Calculated properties

## third transition state in the aqueous cleavage of the Ge-Ge bond of Ge(OH)F2-GeH3 (a cluster model of germanium) by water, 3 further explicit waters, in pure water, associative path; at this point: H transfer
ωB97M-V/SMD//B3LYP-D4 results
intrinsic atomic orbital partial charge on the central germanium atom: 1.94 e
partial charge on the leaving germanium from intrinsic atomic orbital analysis: -0.17 e

## intermediate in the aqueous cleavage of the Ge-Ge bond of GeH2(GeH3)-GeH3 (a cluster model of germanium) by water, 6 further explicit waters, in pure water, direct path with no adduct; at this point: with the bond broken and a new group on the center
ωB97M-V/SMD//B3LYP-D4 results
intrinsic atomic orbital partial charge on the central germanium atom: 0.67 e
partial charge on the leaving germanium from intrinsic atomic orbital analysis: -0.28 e
Ge–O Wiberg index for the newly created bond: 0.60

## the second transition state in the aqueous cleavage of the Ge-Si bond of GeH3-SiH3 (a cluster model of SiGe) by OH⁻ with N(CH3)4⁺, 3 further explicit waters, etchant at 1 mol/L, its parts already together, direct path with no adduct; at this point: H transfer
ωB97M-V/SMD//B3LYP-D4 results
intrinsic atomic orbital partial charge on the central germanium atom: 0.78 e
partial charge on the leaving silicon from intrinsic atomic orbital analysis: 0.00 e

## transition state in the aqueous cleavage of the Ge-Ge bond of GeH2(GeH3)-GeH3 (a cluster model of germanium) by HF2⁻, 1 further explicit water, etchant at 1 mol/L, direct path with no adduct; at this point: 2 Ge-F bonds form, Ge-Ge breaks and H transfer
ωB97M-V/SMD//B3LYP-D4 results
intrinsic atomic orbital partial charge on the central germanium atom: 0.73 e
partial charge on the leaving germanium from intrinsic atomic orbital analysis: -0.28 e

## third intermediate in the aqueous cleavage of the Ge-Ge bond of Ge(OH)F2-GeH3 (a cluster model of germanium) by HF2⁻, 3 further explicit waters, etchant at 1 mol/L, associative path; at this point: with the bond broken and a new group on the center
ωB97M-V/SMD//B3LYP-D4 results
intrinsic atomic orbital partial charge on the central germanium atom: 1.91 e
partial charge on the leaving germanium from intrinsic atomic orbital analysis: -0.32 e

## the second transition state in the aqueous cleavage of the Ge-Ge bond of GeH(GeH3)(OH)-GeH3 (a cluster model of germanium) by water (helped by H3PO4), 3 further explicit waters, etchant at 1 mol/L, direct path with no adduct; at this point: H transfer
ωB97M-V/SMD//B3LYP-D4 results
intrinsic atomic orbital partial charge on the central germanium atom: 1.03 e
partial charge on the leaving germanium from intrinsic atomic orbital analysis: -0.23 e

## the intermediate in the aqueous cleavage of the Ge-Si bond of GeH2(SiH3)-SiH3 (a cluster model of SiGe) by F⁻, 2 further explicit waters, etchant at 1 mol/L, direct path with no adduct; at this point: with the bond broken and a new group on the center
ωB97M-V/SMD//B3LYP-D4 results
intrinsic atomic orbital partial charge on the central germanium atom: 0.69 e
partial charge on the leaving silicon from intrinsic atomic orbital analysis: -0.30 e

## the fourth transition state in the aqueous oxidation of the Ge-Sn bond of GeF3-SnH3 (a cluster model of GeSn) by H2O2, 3 further explicit waters, etchant at 1 mol/L, multistep oxidation; at this point: Ge-O forms and O-O breaks
ωB97M-V/SMD//B3LYP-D4 results
intrinsic atomic orbital partial charge on the central germanium atom: 1.08 e
partial charge on the leaving tin from intrinsic atomic orbital analysis: 1.08 e
Ge-O WBO (bond being formed): 0.35

## the third transition state in the aqueous cleavage of the Ge-Si bond of Ge(SiH3)(OH)2-SiH3 (a cluster model of SiGe) by OH⁻, 4 further explicit waters, etchant at 1 mol/L, associative path; at this point: H transfer
ωB97M-V/SMD//B3LYP-D4 results
intrinsic atomic orbital partial charge on the central germanium atom: 1.29 e
partial charge on the leaving silicon from intrinsic atomic orbital analysis: -0.04 e

## aqueous-phase intermediate of Ge-Si bond breaking in cluster GeH(OH)2-SiH3 (SiGe model) by H2O, H3PO4-assisted, 3 further explicit waters, etchant at 1 mol/L, direct path with no adduct; at this point: with the bond broken and a new group on the center
ωB97M-V/SMD//B3LYP-D4 results
intrinsic atomic orbital partial charge on the central germanium atom: 1.52 e
partial charge on the leaving silicon from intrinsic atomic orbital analysis: -0.25 e